First-principles data

4H-SiC (P6_3mc), Al incorporated on the C sublattice, 4H, C(h) site, charge state +1, 2 unpaired electrons, free-carrier scattering neglected, defect concentration 1×10²⁰ cm⁻³, directionally averaged / HSE06 (partly with r²SCAN force constants) + T-matrix and Boltzmann transport (remark: the same calculation in r2SCAN missed its lab check on dopants that give free carriers; the defect's scattering is probably a little low; leaves out scattering by the defect's spin or reorientation; from a small supercell, whose images affect the defect strongly) / κph at T = 200 K 274 W/mK / κph at T = 400 K 126 W/mK / κph at T = 600 K 87.7 W/mK
rutile SnO2 (P4_2/mnm), Fe incorporated on the Sn sublattice, isotropic average, defect density 1e20 cm-3, +1 charge state, 3 unpaired spins, electron-phonon scattering not included / PBEsol (partly with r²SCAN force constants) + T-matrix and Boltzmann transport (remark: the same calculation in r2SCAN missed its lab check on dopants that give free carriers; the defect's scattering is probably a little low; leaves out scattering by the defect's spin or reorientation; the change in the bonds probably reaches beyond the atoms calculated; sensitive to a small gap between the defect's levels) / κph at T = 200 K 46.1 W/mK / κph at T = 400 K 22.8 W/mK / κph at T = 600 K 15.1 W/mK
α-Al2O3 (R-3c), interstitial P, charge +3, no free-carrier scattering, 1e20 defects/cm³, averaged over directions / r²SCAN + T-matrix and Boltzmann transport (remark: this method missed its lab check on dopants that give free carriers; the defect's scattering is probably a little low) / κph at T = 200 K 45.0 W/mK / κph at T = 400 K 20.6 W/mK / κph at T = 600 K 14.3 W/mK
c-BP, Ge incorporated on the B sublattice, charge state +1, free-carrier scattering neglected, defect concentration 1 × 10²⁰ cm⁻³ / PBEsol (partly with r²SCAN force constants) + T-matrix and Boltzmann transport (remark: the same calculation in r2SCAN missed its lab check on dopants that give free carriers; from a small supercell, whose images affect the defect strongly) / κph at T = 200 K 272 W/mK / κph at T = 400 K 130 W/mK / κph at T = 600 K 91.5 W/mK
bixbyite In2O3, Ta incorporated on the In sublattice, 1 × 10²⁰ cm⁻³ defects in the +2 charge state on C2 indium sites, excluding phonon scattering by free carriers / PBEsol (partly with r²SCAN force constants) + T-matrix and Boltzmann transport (remark: the same calculation in r2SCAN missed its lab check on dopants that give free carriers; the defect's scattering is probably a little low) / κph at T = 200 K 18.5 W/mK / κph at T = 400 K 8.50 W/mK / κph at T = 600 K 5.77 W/mK
zincblende BAs, P incorporated on the As sublattice, 1 × 10²⁰ neutral defects per cubic centimeter / r²SCAN + T-matrix and Boltzmann transport (remark: this method missed its lab check) / κph at T = 200 K 356 W/mK / κph at T = 400 K 218 W/mK / κph at T = 600 K 166 W/mK
beta-Si3N4 (P6_3/m), O incorporated on the N sublattice, -1 charged defects on the threefold-axis N site (2c), 1×10^20 per cm³, phonon scattering by free carriers not included, mean over crystal directions / HSE06 (partly with r²SCAN force constants) + T-matrix and Boltzmann transport (remark: the same calculation in r2SCAN missed its lab check on dopants that give free carriers; the defect's scattering is probably a little low; this method makes the pure crystal's conductivity far too high) / κph at T = 200 K 170 W/mK / κph at T = 400 K 85.0 W/mK / κph at T = 600 K 58.2 W/mK
cubic diamond (C), O substitutional, charge state -2, free-carrier scattering neglected, defect concentration 1 × 10²⁰ cm⁻³ / HSE06 (partly with r²SCAN force constants) + T-matrix and Boltzmann transport (remark: the same calculation in r2SCAN missed its lab check on dopants that give free carriers; from a small supercell, whose images affect the defect strongly) / κph at T = 200 K 1500 W/mK / κph at T = 400 K 568 W/mK / κph at T = 600 K 463 W/mK
diamond cubic Si (Fd-3m), interstitial Li, charge +1, no free-carrier scattering, 1e20 defects/cm³ / r²SCAN + T-matrix and Boltzmann transport (remark: this method missed its lab check on dopants that give free carriers) / κph at T = 200 K 236 W/mK / κph at T = 400 K 98.7 W/mK / κph at T = 600 K 62.6 W/mK
As1 In1, Ga incorporated on the In sublattice, 1 × 10²⁰ neutral defects per cubic centimeter / r²SCAN + T-matrix and Boltzmann transport (remark: this method missed its lab check; the host's gap nearly or wholly closes in this functional) / κph at T = 200 K 30.4 W/mK / κph at T = 400 K 14.5 W/mK / κph at T = 600 K 9.05 W/mK
wurtzite GaN (P63mc), interstitial Zn, charge +2, no free-carrier scattering, 1e20 defects/cm³, averaged over directions / r²SCAN + T-matrix and Boltzmann transport (remark: this method missed its lab check on dopants that give free carriers; the defect's scattering is probably a little low) / κph at T = 200 K 146 W/mK / κph at T = 400 K 77.9 W/mK / κph at T = 600 K 56.7 W/mK
AlSb (F-43m), Si on Sb's site, charge -1, no free-carrier scattering, 1e20 defects/cm³ / PBEsol (partly with r²SCAN force constants) + T-matrix and Boltzmann transport (remark: the same calculation in r2SCAN missed its lab check on dopants that give free carriers; the defect's scattering is probably a little low) / κph at T = 200 K 38.7 W/mK / κph at T = 400 K 20.2 W/mK / κph at T = 600 K 13.3 W/mK
zincblende AlP (F-43m) / PBEsol (partly with r²SCAN force constants) + Boltzmann transport (3- and 4-phonon and isotope scattering) (remark: only informally compared with measurements) / κph at T = 200 K 150 W/mK / κph at T = 300 K 82.7 W/mK / κph at T = 400 K 56.5 W/mK / κph at T = 600 K 33.9 W/mK; vs experiment: thermal conductivity 92 W/(m K) (sphalerite, 300 K)
rhombohedral Ga1 In1 O4 Zn1 (R3m), P incorporated on the Zn sublattice, ordered structure, charge state +3, phonon-carrier scattering neglected, defect concentration 1×10²⁰ cm⁻³, directionally averaged / HSE06 (partly with r²SCAN force constants) + T-matrix and Boltzmann transport (remark: the same calculation in r2SCAN missed its lab check on dopants that give free carriers; the defect's scattering is probably a little low; the real, disordered material conducts heat much less well) / κph at T = 200 K 25.4 W/mK / κph at T = 400 K 12.8 W/mK / κph at T = 600 K 8.79 W/mK
diamond-cubic Ge (Fd-3m), Ti on Ge's site, neutral, 1e20 defects/cm³ / PBEsol (partly with r²SCAN force constants) + T-matrix and Boltzmann transport (remark: the same calculation in r2SCAN missed its lab check; from a small supercell, whose images affect the defect strongly; the host's gap nearly or wholly closes in this functional) / κph at T = 200 K 34.6 W/mK / κph at T = 400 K 20.2 W/mK / κph at T = 600 K 14.3 W/mK
Ga1 P1, As incorporated on the Ga sublattice, 1 × 10²⁰ neutral defects per cubic centimeter / HSE06 (partly with r²SCAN force constants) + T-matrix and Boltzmann transport (remark: the same calculation in r2SCAN missed its lab check; from a small supercell, whose images affect the defect strongly; the force constants are rough) / κph at T = 200 K 37.9 W/mK / κph at T = 400 K 22.3 W/mK / κph at T = 600 K 16.2 W/mK
monoclinic HfO2 (P21/c), vacancy on O's site, fourfold O site, neutral, 1e20 defects/cm³, averaged over directions / HSE06 (partly with r²SCAN force constants) + T-matrix and Boltzmann transport (remark: the same calculation in r2SCAN missed its lab check; the host's anharmonic force constants fit less well than usual; a lower structure may have been missed; this charge state may not be the stable one) / κph at T = 200 K 19.6 W/mK / κph at T = 400 K 9.13 W/mK / κph at T = 600 K 6.17 W/mK
Al1 N1, Y incorporated on the Al sublattice, charge state 0, defect concentration 1×10²⁰ cm⁻³, orientational average / HSE06 (partly with r²SCAN force constants) + T-matrix and Boltzmann transport (remark: the same calculation in r2SCAN missed its lab check) / κph at T = 200 K 183 W/mK / κph at T = 400 K 106 W/mK / κph at T = 600 K 76.1 W/mK
Al1 As1, Li incorporated on the Al sublattice, charge state -2, free-carrier scattering neglected, defect concentration 1 × 10²⁰ cm⁻³ / HSE06 (partly with r²SCAN force constants) + T-matrix and Boltzmann transport (remark: the same calculation in r2SCAN missed its lab check on dopants that give free carriers; the defect's scattering is probably a little low; the change in the bonds probably reaches beyond the atoms calculated) / κph at T = 200 K 53.7 W/mK / κph at T = 400 K 31.4 W/mK / κph at T = 600 K 22.8 W/mK
zinc-blende InP (F-43m), Pt on In's site, charge -1, no free-carrier scattering, 1e20 defects/cm³ / HSE06 (partly with r²SCAN force constants) + T-matrix and Boltzmann transport (remark: the same calculation in r2SCAN missed its lab check on dopants that give free carriers; the defect's scattering is probably a little low; rough, as its electronic state depends on the k-points; the force constants are rough) / κph at T = 200 K 28.2 W/mK / κph at T = 400 K 16.7 W/mK / κph at T = 600 K 12.1 W/mK
c-BN, Be incorporated on the B sublattice, charge state -1, free-carrier scattering neglected, defect concentration 1 × 10²⁰ cm⁻³ / PBEsol (partly with r²SCAN force constants) + T-matrix and Boltzmann transport (remark: the same calculation in r2SCAN missed its lab check on dopants that give free carriers; the defect's scattering is probably a little low) / κph at T = 200 K 1480 W/mK / κph at T = 400 K 552 W/mK / κph at T = 600 K 394 W/mK
zinc-blende GaAs (F-43m), Cd on Ga's site, charge -1, no free-carrier scattering, 1e20 defects/cm³ / PBEsol (partly with r²SCAN force constants) + T-matrix and Boltzmann transport (remark: the same calculation in r2SCAN missed its lab check on dopants that give free carriers; the defect's scattering is probably a little low) / κph at T = 200 K 34.4 W/mK / κph at T = 400 K 18.0 W/mK / κph at T = 600 K 12.2 W/mK